Calculated properties

Compound; Symmetry; Method; Result
CoCs2Se2; Ibam, #72; r2SCAN+rVV10; "ω_max 239 cm⁻¹; frequency of the highest longitudinal optical (LO) mode at the Γ point 239 cm⁻¹"
I3Y; R-3, #148; r2SCAN+rVV10; "ω_max 209 cm⁻¹; frequency of the highest longitudinal optical (LO) mode at the Γ point 209 cm⁻¹; phonon band center 91 cm⁻¹; Debye temperature from the mean phonon frequency 175 K; maximum phonon gap 17 cm⁻¹; zero-point energy correction 17.0 meV per atom"
CuHO5STl; P2_1/m, #11; r2SCAN+rVV10; "ω_max 3670 cm⁻¹; frequency of the highest longitudinal optical (LO) mode at the Γ point 3666 cm⁻¹; phonon band center 555 cm⁻¹; Debye temperature from the mean phonon frequency 1065 K; maximum phonon gap 2454 cm⁻¹; zero-point energy correction 103.3 meV per atom"
Ba2LaO6Sb; R-3, #148; r²SCAN; "ω_max 721 cm⁻¹; phonon band center 276 cm⁻¹; Debye temperature from the mean phonon frequency 530 K; maximum phonon gap 80 cm⁻¹; zero-point energy correction 51.4 meV per atom; constant-volume specific heat capacity at 298 K 0.329 J/(g K)"